DFT results

Y4AlSe2 in Cmcm, (110) surface, 7.6 Å film by r2SCAN → mean nearest-neighbor separation 2.796 angstrom, separation of the film's two opposite outermost atomic planes 7.178 angstrom, separation of the closest pair of atoms 2.747 angstrom
monoclinic Br6Ca2Mn in C2/m, monoclinic, two-dimensional crystal, 1L by rVV10 → VBM depth below vacuum 6.37 eV
CaPS3, neutral sulfur antisite on the phosphorus site (S_P) in a sheet, 40-atom host supercell by PBEsol (remark: doubtful) → CBM depth below vacuum 4.83 eV
tetragonal CrO4Pd in I41md, tetragonal, (100) facet, film thickness 9.5 Å by HSE06 (remark: doubtful) → CBM depth below vacuum 6.30 eV
trigonal Cl2HRb3 in P-3m1, trigonal, (10-10) facet, film thickness 11.7 Å by PBEsol → surface energy γ 0.29 J m-2
orthorhombic AlTi2 in Pnma, orthorhombic, (001) facet, film thickness 12.6 Å by r2SCAN+D3(BJ) → surface energy γ 2.38 J m-2
rhombohedral Co3IrZr2 in R-3m, rhombohedral by PBEsol+DMFT → maximum long-time d-shell magnetic moment in the paramagnetic phase 0.275 Bohr magnetons, largest instantaneous d-shell magnetic moment 1.497 Bohr magnetons
B2 ScZn, (110) facet, film thickness 4.7 Å by MACE-MPA-0 (machine-learned potential) → surface energy γ 1.24 J m-2